Relaxed structures from a DFT study of interstitial H near the interface of HfSiO4 on Si(001)

They can include metastable forms and reference structures, such as a clean host or a free molecule. Learned potentials proposed many of the starting structures, and made any amorphous part.

A periodic cell (H5Hf19O88Si123, charge -1), relaxed in r2SCAN:
235
Lattice="10.8885 0 0 0 10.8885 0 -1.2979 0.0441 32.6726" pbc="T T T"
O 9.265 1.427 0.147
O 1.231 3.933 0.068
O 3.611 6.818 0.08
Si 4.843 5.77 0.431
Si 5.639 10.239 0.433
Si 0.271 5.215 0.459
Si 8.123 2.498 0.64
Si 7.452 8.648 0.619
Si 10.366 0.342 0.698
Si 2.306 2.878 0.75
Si 2.56 7.924 0.72
Si 9.353 4.174 1.741
Si 6.501 1.229 1.766
Si 6.476 6.866 1.789
Si 3.871 4.145 1.905
Si 3.861 9.523 1.851
Si 9.208 9.561 1.887
Si 1.067 1.406 2.046
Si 1.125 6.72 2.062
Si 7.915 5.486 3.094
Si 5.217 2.679 3.155
Si 10.582 8.165 3.228
Si 2.494 10.88 3.235
Si 7.877 0.018 3.284
Si 10.608 2.837 3.296
Si 5.149 8.144 3.278
Si 2.531 5.422 3.387
Si 6.593 4.078 4.504
Si 3.836 1.377 4.586
Si 9.253 1.413 4.607
Si 9.22 6.808 4.578
Si 1.11 9.515 4.575
Si 6.526 9.522 4.627
Si 1.111 4.091 4.691
Si 3.853 6.818 4.7
Si 10.644 0.021 5.926
Si 5.177 0.015 5.971
Si 2.475 2.701 5.994
Si 7.91 2.759 5.962
Si 5.249 5.42 5.95
Si 10.61 5.476 5.972
Si 2.456 8.187 5.993
Si 7.892 8.16 5.976
Si 1.108 1.343 7.349
Si 6.554 1.382 7.313
Si 3.858 4.084 7.312
Si 9.275 4.097 7.348
Si 1.093 6.822 7.331
Si 9.284 9.541 7.293
Si 6.564 6.786 7.361
Si 3.823 9.545 7.354
Si -0.249 2.721 8.704
Si 5.211 2.739 8.682
Si 7.929 5.442 8.733
Si 2.488 5.459 8.659
Si -0.26 8.183 8.674
Si 5.188 8.165 8.708
Si 2.466 10.888 8.729
Si 7.923 10.897 8.658
Si 3.865 1.383 10.04
Si 1.144 4.102 10.031
Si 6.588 9.531 10.046
Si 9.254 1.354 10.059
Si 6.551 4.078 10.086
Si 3.822 6.799 10.076
Si 9.296 6.83 10.062
Si 1.098 9.499 10.066
Si 5.231 0.022 11.391
Si 2.536 2.769 11.387
Si -0.214 5.464 11.392
Si 5.214 5.468 11.448
Si 7.925 8.164 11.438
Si -0.282 10.849 11.397
Si 7.898 2.706 11.45
Si 2.452 8.148 11.45
Si 1.144 1.355 12.615
Si 9.265 4.143 12.715
Si 3.873 9.544 12.721
Si 3.882 4.104 12.831
Si 6.593 6.801 12.832
Si 9.273 9.501 12.835
Si 6.533 1.342 12.858
Si 1.1 6.784 12.852
Si -0.213 2.712 13.898
Si 2.506 0.058 14
Si 5.208 8.227 14.137
Si 2.516 5.449 14.206
Si 8.058 5.532 14.193
Si -0.259 8.149 14.233
Si 7.882 10.826 14.214
Si 5.22 2.754 14.253
Si 9.359 1.398 15.289
Si 1.11 3.953 15.357
Si 1.229 9.583 15.384
Si 3.733 1.379 15.514
Si 6.696 4.103 15.537
Si 3.911 6.847 15.552
Si 6.545 9.471 15.69
Si 9.394 6.969 15.889
Si -0.07 0.174 16.615
Si -0.356 5.121 16.685
Si 5.682 5.851 16.721
Si 8.356 2.9 16.769
Si 2.785 8.518 16.796
Si 4.934 10.783 16.842
Si 2.061 2.427 16.882
Si 7.338 7.556 16.944
H -0.6 7.78 17.24
O 9.423 4.054 17.257
O 0.936 1.271 17.397
O 3.876 9.635 17.54
H 10.049 10.311 17.629
O 0.601 5.653 17.881
O 5.347 0.827 18.132
O 8.121 1.989 18.075
H 5.281 5.486 18.104
O 2.094 8.167 18.232
O 2.384 3 18.361
O 7.475 7.648 18.579
Hf 0.476 7.165 19.093
O 3.106 0.68 19.605
Si 4.732 1.038 19.61
O -0.421 0.513 19.826
O 9.859 8.587 19.794
Hf 3.147 9.443 19.843
Hf 8.751 1.762 19.942
Hf 1.444 2.118 19.929
O 9.693 5.928 19.934
O -0.188 3.294 20.113
O 5.015 2.502 20.214
O 4.173 5.095 20.233
O 4.1 7.772 20.159
O 1.23 9.393 20.201
O 7.423 0.438 20.326
O 1.805 6.436 20.342
O 8.248 3.678 20.423
Hf 8.198 7.36 20.377
Si -0.284 9.89 20.465
O 5.13 10.578 20.495
Si 9.643 4.437 20.663
Si 3.374 6.425 20.744
Si 4.138 3.664 20.983
O 2.61 3.18 21.081
O 7.549 9.047 21.315
Si 6.546 10.399 21.458
O 6.983 6.273 21.667
O 1.32 0.991 21.877
O 3.086 9.776 22.042
O -0.644 9.934 22.044
O 9.259 1.694 22.113
O 9.895 4.789 22.239
O 3.513 6.563 22.337
O 9.222 7.408 22.385
O 4.824 3.921 22.471
O 5.66 9.268 22.617
Si 2.599 0.319 22.69
O 6.841 0.588 22.683
O 3.781 1.363 22.909
Si 7.947 1.693 23.128
Si 9.594 6.056 23.212
Hf 7.268 8.036 23.205
Hf -0.242 0.43 23.285
Hf 6.479 5.084 23.293
Hf 4.039 8.207 23.289
O 7.227 3.119 23.368
O 5.658 6.981 23.891
O 8.187 5.886 24.05
O 1.993 8.012 24.009
O 1.791 0.039 24.087
Hf 4.557 2.692 24.157
O -0.022 6.172 24.186
O 8.84 1.022 24.358
O 7.763 9.153 24.695
Si 1.273 6.827 24.874
O -0.29 10.041 24.936
O 5.637 1.319 25.02
O 5.578 4.405 25.168
O 2.388 5.689 25.218
O 3.899 9.202 25.16
O 2.998 3.139 25.3
Hf 1.677 9.447 25.689
Hf 8.814 10.343 25.784
Si 2.505 4.401 26.19
O 0.899 7.695 26.193
Si 5.865 1.103 26.58
Si 4.477 9.263 26.677
O 7.402 0.689 26.93
O 1.049 4.265 26.928
O 9.799 1.191 26.958
O 5.609 8.161 27.05
O 5.021 10.724 27.065
Hf 5.686 4.423 27.185
O 1.172 10.636 27.205
O 5.585 2.497 27.316
O 3.562 4.616 27.438
O 8.964 9.205 27.408
O 3.128 9.098 27.541
O 7.607 4.708 27.724
Si 0.178 0.778 27.816
O 1.108 2.011 28.398
O 5.176 6.136 28.637
Si 5.777 7.648 28.605
Hf 8.38 1.092 28.679
Hf 0.582 4.092 28.773
O 9.551 3.209 28.887
Si 8.454 8.897 28.899
Si 8.626 4.6 28.974
O -0.942 5.613 29.049
O 7.365 7.682 28.971
O 3.521 0.841 29.057
O -0.612 0.299 29.186
O 7.817 10.264 29.48
Si 2.293 1.691 29.573
O 5.227 3.798 29.57
O 1.602 5.713 29.637
O 4.893 8.557 29.587
Hf 3.669 5.039 29.69
Hf 3.333 9.768 29.65
O 7.161 2.076 29.797
O -1.108 8.503 29.819
O 2.391 3.304 29.888
O 1.599 8.766 29.92
O 7.705 4.561 30.321
Si 6.537 3.404 30.438
Hf 0.161 7.01 30.387
O 1.562 0.662 30.605
Hf 0.183 10.092 30.732
O 3.975 5.388 31.581
O 3.849 10.256 31.558
O -0.947 6.084 31.723
H 6.586 8.287 31.924
O 6.128 3.198 31.98
O 0.405 8.413 32.057
O -1.037 10.779 32.053
H 1.715 2.22 32.332

A periodic cell (H5Hf19O88Si123, charge +1), relaxed in r2SCAN:
235
Lattice="10.8885 0 0 0 10.8885 0 -1.2979 0.0441 32.6726" pbc="T T T"
O 9.241 1.435 0.13
O 1.203 3.944 0.054
O 3.591 6.821 0.064
Si 0.251 5.231 0.446
Si 4.825 5.78 0.433
Si 5.63 10.253 0.444
Si 8.101 2.508 0.622
Si 7.433 8.655 0.614
Si 10.348 0.356 0.676
Si 2.278 2.89 0.735
Si 2.552 7.933 0.718
Si 9.326 4.189 1.72
Si 6.481 1.246 1.759
Si 6.451 6.88 1.787
Si 3.843 9.536 1.847
Si 3.842 4.154 1.894
Si 9.191 9.575 1.869
Si 1.04 1.419 2.033
Si 1.103 6.732 2.051
Si 5.188 2.69 3.141
Si 7.887 5.493 3.078
Si 10.557 8.178 3.211
Si 2.464 10.891 3.219
Si 7.856 0.03 3.268
Si 10.577 2.852 3.277
Si 5.124 8.156 3.273
Si 2.504 5.432 3.375
Si 6.561 4.09 4.487
Si 3.804 1.389 4.566
Si 9.223 1.429 4.59
Si 9.189 6.822 4.554
Si 1.079 9.529 4.558
Si 6.5 9.537 4.611
Si 1.077 4.106 4.674
Si 3.821 6.831 4.687
Si 5.143 0.027 5.949
Si 10.61 0.035 5.905
Si 7.874 2.771 5.943
Si 5.215 5.43 5.931
Si 10.572 5.492 5.95
Si 2.44 2.712 5.971
Si 2.42 8.2 5.975
Si 7.861 8.17 5.954
Si 1.071 1.357 7.325
Si 6.515 1.394 7.29
Si 3.819 4.095 7.288
Si 9.234 4.117 7.322
Si 1.05 6.839 7.31
Si 6.527 6.801 7.336
Si 3.786 9.562 7.332
Si 9.248 9.554 7.268
Si 7.878 0.014 8.627
Si 2.44 5.467 8.627
Si 2.427 0.017 8.706
Si -0.291 2.74 8.67
Si 5.166 2.747 8.656
Si 7.885 5.457 8.71
Si -0.296 8.206 8.656
Si 5.148 8.177 8.678
Si 3.821 1.398 10.021
Si 9.21 1.368 10.01
Si 1.101 4.111 10.005
Si 3.766 6.816 10.031
Si 9.249 6.853 10.032
Si 1.06 9.526 10.049
Si 6.537 9.545 10.021
Si 6.5 4.092 10.056
Si 5.177 0.029 11.371
Si 7.839 2.693 11.4
Si 2.487 2.779 11.37
Si -0.255 5.49 11.351
Si 5.13 5.469 11.4
Si 2.418 8.165 11.422
Si 7.881 8.186 11.411
Si -0.324 10.894 11.364
Si 1.105 1.371 12.617
Si 9.24 4.113 12.632
Si 3.828 9.551 12.714
Si 6.479 1.349 12.83
Si 3.812 4.121 12.819
Si 1.063 6.802 12.812
Si 6.486 6.828 12.758
Si 9.225 9.557 12.787
Si -0.235 2.761 13.895
Si 2.436 0.035 13.999
Si 7.855 5.388 14.022
Si 5.166 8.24 14.141
Si 5.131 2.731 14.219
Si 2.455 5.478 14.205
Si -0.32 8.179 14.15
Si 7.832 10.852 14.197
Si 9.341 1.425 15.253
Si 1.045 4.009 15.412
Si 9.062 6.839 15.408
Si 1.151 9.558 15.402
Si 3.66 1.373 15.504
Si 6.568 4.081 15.545
Si 3.85 6.87 15.553
Si 6.517 9.491 15.692
Si -0.444 5.385 16.523
Si -0.128 0.185 16.609
Si 8.26 2.861 16.721
Si 5.613 5.872 16.724
Si 2.741 8.53 16.829
Si 4.896 10.792 16.828
Si 2.014 2.432 16.896
Si 7.315 7.538 16.902
O 9.316 4.239 17.318
O 0.891 1.271 17.372
O 3.851 9.643 17.529
H 9.956 10.346 17.619
O 0.327 6.192 17.677
O 5.366 0.825 18.108
O 8.206 2.045 18.089
H 5.252 5.491 18.112
H 9.054 4.463 18.236
O 2.072 8.209 18.288
O 2.379 2.981 18.37
O 7.656 7.49 18.506
Hf 0.603 7.186 19.335
O 3.163 0.649 19.62
Si 4.796 1.005 19.609
O -0.313 0.438 19.835
O 9.92 8.557 19.787
Hf 3.209 9.423 19.919
Hf 8.856 1.688 19.966
Hf 1.549 2.103 20.006
O 9.828 5.866 19.991
O 4.164 7.734 20.079
O 5.11 2.451 20.232
O -0.075 3.272 20.17
O 7.512 0.379 20.293
O 8.369 3.666 20.327
O 4.354 5.049 20.254
O 1.96 6.252 20.331
Hf 8.243 7.287 20.395
O 1.275 9.203 20.356
Si -0.225 9.837 20.525
O 5.207 10.538 20.472
Si 9.744 4.384 20.745
Si 3.536 6.372 20.74
Si 4.27 3.625 21.02
O 2.726 3.18 21.103
O 7.603 8.99 21.278
Si 6.62 10.361 21.454
O 7.052 6.221 21.665
O 1.397 0.948 21.885
O 9.324 1.682 22.072
O 3.178 9.767 22.055
O -0.628 9.914 22.081
O 9.931 4.722 22.317
O 3.642 6.578 22.317
O 9.306 7.356 22.343
O 4.918 3.884 22.513
O 6.92 0.589 22.644
O 5.743 9.256 22.612
Si 2.677 0.302 22.724
O 3.843 1.361 22.917
Si 8.028 1.685 23.114
Si 9.66 6.041 23.24
Hf 7.354 8.014 23.217
Hf -0.168 0.398 23.334
O 7.374 3.14 23.349
Hf 4.139 8.197 23.343
Hf 6.551 5.044 23.363
O 5.744 6.982 23.918
O 2.092 7.997 24.022
O 8.25 5.93 24.074
O 1.858 10.908 24.107
Hf 4.555 2.692 24.219
O 0.057 6.184 24.177
O 8.926 1.016 24.334
O 7.847 9.175 24.654
Si 1.354 6.823 24.884
O 5.685 1.324 25.01
O -0.229 10.031 24.955
O 5.619 4.385 25.168
O 2.45 5.666 25.21
O 3.985 9.224 25.163
O 2.991 3.113 25.339
Hf 1.761 9.434 25.744
Hf 8.872 10.342 25.811
Si 2.519 4.397 26.217
O 0.968 7.682 26.2
Si 5.916 1.11 26.576
Si 4.541 9.276 26.692
O 7.455 0.704 26.911
O -1.047 1.185 26.943
O 1.058 4.295 26.935
O 5.662 8.169 27.061
O 5.073 10.738 27.076
Hf 5.707 4.431 27.235
O 1.204 10.634 27.219
O 5.614 2.503 27.298
O 3.583 4.618 27.448
O 8.981 9.175 27.396
O 3.163 9.11 27.511
O 7.626 4.721 27.739
Si 0.215 0.789 27.821
O 1.141 2.028 28.388
O 5.186 6.156 28.646
Si 5.805 7.66 28.623
Hf 8.412 1.114 28.683
Hf 0.6 4.104 28.785
O 9.57 3.213 28.888
Si 8.477 8.899 28.902
Si 8.649 4.607 28.991
O 7.389 7.686 28.997
O 3.549 0.856 29.051
O -0.921 5.618 29.058
O -0.586 0.317 29.183
O 5.257 3.823 29.531
O 7.844 10.278 29.454
Si 2.322 1.706 29.57
O 1.622 5.726 29.64
O 4.911 8.585 29.578
Hf 3.676 5.057 29.705
Hf 3.352 9.794 29.672
O 7.168 2.084 29.779
O -1.079 8.52 29.814
O 2.414 3.318 29.892
O 1.622 8.782 29.923
O 7.725 4.559 30.332
Si 6.547 3.41 30.427
Hf 0.181 7.027 30.398
O 1.589 0.673 30.595
Hf 0.201 10.11 30.737
O 3.982 5.391 31.59
O 3.852 10.272 31.564
O -0.949 6.109 31.717
H 6.556 8.294 31.917
O 6.104 3.198 31.958
O -1.043 10.804 32.034
O 0.404 8.436 32.056
H 1.685 2.228 32.319

A periodic cell (H5Hf19O88Si123, charge +1), relaxed in r2SCAN:
235
Lattice="10.8885 0 0 0 10.8885 0 -1.2979 0.0441 32.6726" pbc="T T T"
O 9.244 1.446 0.127
O 1.211 3.953 0.052
O 3.594 6.828 0.058
Si 4.825 5.785 0.435
Si 5.631 10.259 0.443
Si 0.25 5.232 0.453
Si 8.099 2.513 0.623
Si 7.438 8.665 0.613
Si 10.347 0.366 0.681
Si 2.284 2.898 0.735
Si 2.553 7.935 0.719
Si 9.326 4.194 1.722
Si 6.483 1.252 1.762
Si 6.456 6.888 1.782
Si 3.845 9.543 1.844
Si 3.847 4.162 1.897
Si 9.194 9.585 1.873
Si 1.045 1.428 2.032
Si 1.107 6.737 2.054
Si 5.197 2.702 3.144
Si 7.894 5.506 3.079
Si 2.472 0.014 3.219
Si 10.565 8.19 3.213
Si 7.862 0.041 3.272
Si 10.584 2.862 3.278
Si 5.131 8.167 3.271
Si 2.511 5.443 3.379
Si 6.571 4.104 4.489
Si 3.812 1.401 4.568
Si 9.233 1.441 4.593
Si 9.198 6.835 4.556
Si 1.089 9.542 4.56
Si 6.507 9.548 4.612
Si 1.085 4.117 4.676
Si 3.831 6.843 4.688
Si 10.624 0.051 5.908
Si 7.888 2.788 5.945
Si 5.227 5.447 5.934
Si 5.155 0.042 5.95
Si 2.452 2.727 5.974
Si 10.584 5.508 5.951
Si 2.434 8.216 5.976
Si 7.873 8.186 5.956
Si 1.085 1.373 7.33
Si 6.529 1.411 7.291
Si 3.832 4.112 7.29
Si 9.249 4.134 7.326
Si 6.541 6.817 7.339
Si 1.064 6.855 7.31
Si 3.8 9.578 7.334
Si 9.262 9.57 7.271
Si 7.896 0.035 8.629
Si 2.454 5.486 8.628
Si 2.446 0.035 8.709
Si -0.274 2.76 8.675
Si 5.184 2.767 8.658
Si 7.903 5.478 8.713
Si -0.278 8.224 8.657
Si 5.166 8.197 8.682
Si 3.841 1.419 10.024
Si 9.227 1.389 10.015
Si 1.119 4.132 10.01
Si 3.783 6.835 10.031
Si 9.269 6.873 10.036
Si 6.558 9.568 10.023
Si 6.521 4.11 10.058
Si 1.078 9.546 10.051
Si -0.301 0.029 11.366
Si 5.204 0.057 11.375
Si 7.862 2.717 11.409
Si 2.51 2.8 11.372
Si -0.237 5.509 11.358
Si 5.15 5.49 11.396
Si 2.438 8.186 11.423
Si 7.909 8.215 11.412
Si 1.124 1.399 12.62
Si 9.263 4.134 12.647
Si 6.513 6.851 12.743
Si 3.851 9.58 12.71
Si 6.504 1.374 12.845
Si 3.842 4.139 12.82
Si 1.084 6.825 12.814
Si 9.251 9.589 12.795
Si -0.21 2.78 13.915
Si 2.463 0.066 13.998
Si 7.863 5.414 14.021
Si 5.203 8.272 14.122
Si 5.163 2.763 14.237
Si 2.479 5.493 14.196
Si -0.297 8.204 14.153
Si 7.878 10.898 14.215
Si 9.353 1.488 15.304
Si 1.072 4.044 15.423
Si 9.095 6.85 15.395
Si 1.178 9.593 15.401
Si 3.682 1.399 15.515
Si 3.893 6.888 15.514
Si 6.615 4.094 15.568
Si 6.553 9.518 15.682
Si -0.506 5.321 16.536
Si -0.104 0.215 16.618
Si 5.638 5.893 16.707
Si 8.364 2.999 16.8
Si 2.802 8.55 16.774
Si 4.929 10.81 16.82
Si 2.025 2.458 16.908
Si 7.34 7.552 16.874
O 9.332 4.28 17.313
O 0.913 1.285 17.432
O 3.89 9.649 17.525
H 9.986 10.336 17.608
O 0.217 6.184 17.719
O 5.381 0.824 18.123
O 8.217 2.058 18.1
H 5.258 5.55 18.101
O 2.159 8.167 18.243
O 2.375 3.011 18.392
O 7.659 7.505 18.497
H 9.452 5.308 18.942
Hf 0.698 7.248 19.245
O 3.143 0.64 19.597
Si 4.776 0.997 19.604
O -0.374 0.348 19.831
O 9.94 8.441 19.826
Hf 8.795 1.586 19.934
O 9.618 5.617 19.866
Hf 3.246 9.414 19.915
Hf 1.518 2.054 19.962
O 4.141 7.699 20.128
O -0.18 3.144 20.166
O 7.441 0.297 20.275
O 5.08 2.429 20.253
O 4.303 5.016 20.272
O 1.913 6.23 20.333
O 1.287 9.212 20.271
Hf 8.155 7.295 20.395
O 8.225 3.467 20.532
Si -0.232 9.769 20.53
O 5.151 10.515 20.48
Si 9.62 4.168 20.813
Si 3.489 6.335 20.764
Si 4.216 3.588 21.029
O 2.673 3.134 21.096
O 7.563 8.965 21.291
Si 6.564 10.332 21.47
O 6.995 6.194 21.651
O 1.362 0.902 21.868
O 9.319 1.583 22.087
O 3.143 9.731 22.05
O -0.601 9.817 22.092
O 9.943 4.709 22.285
O 3.577 6.528 22.343
O 9.276 7.288 22.274
O 4.876 3.844 22.523
O 6.88 0.573 22.638
O 5.707 9.227 22.618
Si 2.639 0.27 22.716
O 3.806 1.328 22.915
Si 8.012 1.645 23.115
Si 9.636 6.015 23.218
Hf 7.312 7.967 23.226
Hf -0.199 0.342 23.327
Hf 4.093 8.161 23.343
O 7.382 3.112 23.362
Hf 6.514 4.987 23.36
O 5.706 6.944 23.914
O 8.223 5.903 24.043
O 2.056 7.976 24.022
O 1.828 10.875 24.104
Hf 4.504 2.655 24.229
O 0.02 6.174 24.162
O 8.889 0.967 24.342
O 7.838 9.126 24.647
Si 1.32 6.799 24.881
O 5.652 1.297 25.009
O -0.256 9.994 24.967
O 5.59 4.349 25.16
O 2.411 5.637 25.198
O 3.961 9.187 25.159
O 2.947 3.085 25.349
Hf 1.733 9.408 25.752
Hf 8.846 10.309 25.818
Si 2.486 4.378 26.22
O 0.938 7.653 26.202
Si 5.889 1.083 26.576
Si 4.514 9.246 26.691
O 7.428 0.675 26.913
O 9.815 1.157 26.941
O 1.027 4.287 26.941
O 5.641 8.144 27.059
O 5.045 10.71 27.069
Hf 5.681 4.407 27.24
O 1.182 10.619 27.218
O 5.587 2.478 27.294
O 3.559 4.605 27.44
O 8.956 9.146 27.404
O 3.134 9.084 27.505
O 7.602 4.705 27.732
Si 0.191 0.773 27.82
O 1.117 2.014 28.385
O 5.163 6.137 28.645
Si 5.783 7.641 28.624
Hf 8.387 1.095 28.683
Hf 0.576 4.091 28.793
O 9.546 3.198 28.883
Si 8.455 8.879 28.912
O 3.529 0.843 29.039
Si 8.627 4.594 28.984
O 7.366 7.666 29.004
O -0.942 5.603 29.057
O -0.608 0.303 29.184
O 5.236 3.807 29.523
O 7.821 10.26 29.457
Si 2.303 1.693 29.563
O 1.603 5.712 29.643
O 4.888 8.57 29.573
Hf 3.654 5.045 29.71
Hf 3.336 9.787 29.68
O 7.145 2.071 29.775
O -1.099 8.508 29.822
O 2.396 3.304 29.887
O 1.607 8.773 29.923
O 7.703 4.548 30.325
Si 6.527 3.399 30.425
Hf 0.167 7.02 30.405
O 1.576 0.659 30.591
Hf 0.184 10.1 30.741
O 3.972 5.385 31.588
O 3.849 10.273 31.561
O -0.964 6.106 31.719
H 6.563 8.309 31.915
O 6.091 3.193 31.957
O -1.05 10.806 32.036
O 0.395 8.431 32.057
H 1.692 2.238 32.317

A periodic cell (H5Hf19O88Si123, charge +1), relaxed in r2SCAN:
235
Lattice="10.8885 0 0 0 10.8885 0 -1.2979 0.0441 32.6726" pbc="T T T"
O 1.211 3.951 0.047
O 9.246 1.439 0.122
O 3.594 6.822 0.056
Si 4.826 5.781 0.44
Si 5.635 10.254 0.441
Si 0.251 5.231 0.451
Si 8.103 2.506 0.622
Si 7.438 8.658 0.614
Si 10.353 0.359 0.672
Si 2.283 2.895 0.734
Si 2.555 7.933 0.716
Si 9.328 4.189 1.721
Si 6.485 1.246 1.761
Si 6.456 6.883 1.787
Si 3.847 9.539 1.843
Si 3.846 4.157 1.898
Si 9.197 9.579 1.869
Si 1.045 1.422 2.029
Si 1.108 6.735 2.051
Si 5.196 2.695 3.145
Si 7.893 5.498 3.081
Si 2.471 0.008 3.219
Si 10.564 8.184 3.213
Si 7.864 0.033 3.271
Si 10.584 2.854 3.278
Si 5.13 8.161 3.273
Si 2.51 5.438 3.378
Si 6.569 4.096 4.492
Si 3.812 1.393 4.569
Si 9.231 1.433 4.594
Si 9.198 6.827 4.557
Si 1.088 9.535 4.561
Si 6.507 9.542 4.614
Si 1.084 4.109 4.676
Si 3.829 6.837 4.69
Si 10.622 0.042 5.911
Si 7.885 2.778 5.948
Si 5.225 5.438 5.936
Si 5.153 0.034 5.953
Si 2.45 2.719 5.975
Si 10.582 5.498 5.953
Si 2.431 8.207 5.98
Si 7.871 8.177 5.958
Si 1.083 1.365 7.333
Si 6.525 1.402 7.296
Si 3.829 4.102 7.293
Si 9.247 4.124 7.329
Si 1.061 6.845 7.314
Si 6.538 6.808 7.342
Si 3.798 9.569 7.338
Si 9.259 9.561 7.274
Si 7.892 0.024 8.634
Si 2.451 5.475 8.633
Si 2.442 0.025 8.713
Si -0.277 2.749 8.68
Si 5.179 2.756 8.664
Si 7.9 5.466 8.716
Si -0.284 8.212 8.662
Si 5.162 8.187 8.686
Si 3.835 1.408 10.031
Si 9.224 1.378 10.021
Si 1.115 4.121 10.017
Si 3.78 6.823 10.037
Si 9.264 6.86 10.043
Si 6.553 9.556 10.029
Si 6.519 4.1 10.062
Si 1.073 9.534 10.054
Si 5.198 0.044 11.382
Si 7.858 2.706 11.415
Si 2.502 2.788 11.383
Si -0.242 5.497 11.368
Si 5.149 5.479 11.402
Si 2.432 8.174 11.427
Si 7.9 8.2 11.42
Si -0.309 10.901 11.372
Si 1.11 1.385 12.628
Si 9.257 4.121 12.657
Si 3.844 9.564 12.715
Si 6.502 1.361 12.849
Si 3.841 4.128 12.825
Si 1.08 6.814 12.823
Si 6.506 6.838 12.76
Si 9.245 9.569 12.802
Si -0.225 2.76 13.928
Si 2.454 0.05 13.999
Si 7.864 5.405 14.037
Si 5.186 8.256 14.139
Si 5.164 2.753 14.241
Si 2.479 5.482 14.201
Si -0.306 8.187 14.168
Si 7.866 10.874 14.219
Si 9.335 1.459 15.315
Si 1.064 4.04 15.413
Si 9.099 6.829 15.424
Si 1.172 9.579 15.409
Si 3.678 1.384 15.507
Si 3.876 6.876 15.541
Si 6.615 4.08 15.577
Si 6.54 9.502 15.693
Si -0.101 0.209 16.622
Si -0.492 5.305 16.57
Si 5.637 5.882 16.715
Si 8.369 2.984 16.807
Si 2.77 8.534 16.809
Si 4.917 10.803 16.827
Si 2.027 2.458 16.885
Si 7.339 7.542 16.884
O 9.373 4.218 17.272
O 0.914 1.29 17.431
O 3.873 9.649 17.551
H 9.996 10.341 17.625
O 0.336 6.185 17.661
O 5.366 0.843 18.119
H 5.265 5.534 18.11
O 8.208 2.093 18.152
O 2.117 8.203 18.284
O 2.396 3.005 18.373
O 7.658 7.505 18.506
Hf 0.622 7.166 19.284
O 3.152 0.646 19.625
Si 4.783 1.002 19.61
O -0.311 0.387 19.817
O 9.932 8.524 19.783
Hf 8.879 1.576 19.931
Hf 1.533 2.067 19.931
Hf 3.22 9.395 19.855
O 9.864 5.869 20.013
O -0.186 3.193 20.138
O 4.162 7.714 20.123
O 7.548 0.279 20.271
O 5.099 2.438 20.268
O 4.342 5.021 20.277
O 1.952 6.213 20.309
O 1.296 9.189 20.344
O 8.327 3.71 20.416
Hf 8.254 7.264 20.361
Si -0.207 9.79 20.523
O 5.206 10.527 20.456
H 7.534 4.22 20.652
Si 9.813 4.411 20.738
Si 3.513 6.344 20.749
Si 4.216 3.599 21.038
O 2.672 3.153 21.077
O 7.576 8.924 21.275
Si 6.603 10.312 21.443
O 7.111 6.019 21.567
O 1.374 0.923 21.86
O 9.297 1.669 22.033
O 3.18 9.754 22.041
O -0.637 9.887 22.07
O 9.961 4.703 22.317
O 3.593 6.544 22.331
O 9.278 7.335 22.356
O 4.867 3.865 22.533
O 6.904 0.573 22.601
O 5.74 9.24 22.607
Si 2.66 0.286 22.697
O 3.814 1.358 22.906
Si 8.011 1.663 23.083
Si 9.647 6.02 23.244
Hf 7.361 8 23.227
Hf -0.174 0.379 23.317
O 7.363 3.126 23.29
Hf 4.103 8.194 23.301
Hf 6.517 5.019 23.381
O 5.74 6.95 23.849
O 2.067 7.987 24.009
O 8.23 5.901 24.066
O 1.845 10.89 24.085
Hf 4.512 2.67 24.233
O 0.034 6.171 24.19
O 8.911 1.004 24.304
O 7.824 9.173 24.646
Si 1.338 6.814 24.882
O -0.245 10.023 24.94
O 5.675 1.31 24.994
O 3.986 9.187 25.137
O 5.603 4.352 25.172
O 2.433 5.657 25.207
O 2.952 3.099 25.351
Hf 1.759 9.423 25.735
Hf 8.865 10.344 25.805
Si 2.496 4.394 26.224
O 0.956 7.678 26.196
Si 5.906 1.09 26.562
Si 4.535 9.243 26.67
O 7.451 0.709 26.899
O -1.053 1.174 26.927
O 1.036 4.302 26.942
O 5.647 8.126 27.04
O 5.085 10.7 27.049
O 1.199 10.636 27.194
O 5.575 2.474 27.288
Hf 5.688 4.403 27.254
O 3.568 4.614 27.447
O 8.971 9.169 27.38
O 3.152 9.1 27.481
O 7.612 4.694 27.736
Si 0.21 0.784 27.808
O 1.135 2.023 28.377
Si 5.799 7.643 28.61
Hf 8.406 1.108 28.678
O 5.18 6.139 28.653
Hf 0.589 4.097 28.793
O 9.56 3.196 28.888
Si 8.473 8.889 28.89
O 3.543 0.848 29.028
Si 8.638 4.591 28.989
O 7.385 7.676 28.977
O -0.933 5.603 29.057
O -0.588 0.307 29.168
O 7.839 10.269 29.44
O 5.246 3.808 29.521
Si 2.319 1.698 29.557
O 1.613 5.717 29.646
O 4.908 8.582 29.552
Hf 3.664 5.051 29.716
Hf 3.353 9.793 29.673
O 7.155 2.074 29.767
O -1.083 8.513 29.801
O 2.41 3.308 29.886
O 1.624 8.782 29.913
O 7.713 4.547 30.328
Si 6.535 3.397 30.425
Hf 0.173 7.022 30.405
O 1.59 0.665 30.583
Hf 0.198 10.105 30.731
O 3.98 5.384 31.593
O 3.859 10.27 31.555
O -0.958 6.108 31.716
H 6.56 8.298 31.915
O 6.096 3.186 31.954
O 0.404 8.432 32.047
O -1.043 10.806 32.023
H 1.69 2.236 32.314
